Within MACE-MPA-0 (machine-learned potential), intermetallic SrMg2Zn6 (Immm) (remark: without LO-TO splitting) is found to have a top optical phonon of 235 cm⁻¹.
Within PBEsol, the thallium manganese fluoride Tl2MnF4 (I4/mmm) (using the Cs2MnF4 cell parameters) is found to have a largest spin moment on one atom of 4.420 μB.
intermetallic Co5Mn3 (Pmm2) was studied in PET-OMat-S (machine-learned potential), where its energy of formation equals 0.0 eV per atom.
Within HSE12, intermetallic MgCdY6Zn4 (P4/mmm) is found to have a density of states within about 0.4 eV of the Fermi level of 0.587 states/eV per atom.